compound  space group  system  theory  electron affinity [eV]
Ga2InP2Sb(100)  Imm2  8.1 Å film  WC  4.0